A surface Zr atom (bonded to 7 O; 1.4 Å below the surface's top heavy atom; one of 3 alike) of clean monoclinic ZrO$_2$($\bar{1}$11) slab was studied in r²SCAN+rVV10, where its shortest Zr–O bond length equals 1.98 Å and its longest Zr–O bond length equals 2.34 Å.